Calculated properties

formula  system  theory  remark  result
β-Si3N4(0001) with 6.0 NH2 and 6.0 NH per nm², after replacing 2.0 NH2 per nm² by Cl  1.50 nm² cell  r2SCAN+rVV10  -  Q$_{Bader}$ (mean) of added Cl bound to 1 Si -0.81 e; mean Cl-Si bond length for added chlorine bonded to 1 Si 2.103 Å
initially clean α-Al$_2$O$_3$(0001) surface after adsorption of 7.3 HBr molecules per nm²  in-plane supercell area: 1.37 nm2  r2SCAN+rVV10  a rebuilt layer, which a real surface needn't reach  Q$_{Bader}$ (mean) of added Br bound to 1 Al -0.78 e; mean Br-Al bond length for added bromine bonded to 1 Al 2.255 Å
a rearranged form of bare monoclinic HfO2(001), after replacing 2.8 O per nm² by 2 F each  1.05 nm² cell  r2SCAN+rVV10  -  Q$_{Bader}$ (mean) of added F bound to 2 Hf -0.77 e; mean F-Hf bond length for added fluorine bonded to 2 Hf 2.132 Å
Si(110), with one H on each top Si atom, after replacing 4.8 H per nm² by Br  1.25 nm² cell  r2SCAN+rVV10  -  Q$_{Bader}$ (mean) of added Br bound to 1 Si -0.67 e; mean Br-Si bond length for added bromine bonded to 1 Si 2.247 Å
silanol-terminated α-cristobalite SiO$_2$(101) (4.9 single silanols/nm²) with 2.5 OH/nm² replaced by F  in-plane supercell area: 1.63 nm2  r2SCAN+rVV10  -  Q$_{Bader}$ (mean) of added F bound to 1 Si -0.86 e; mean F-Si bond length for added fluorine bonded to 1 Si 1.573 Å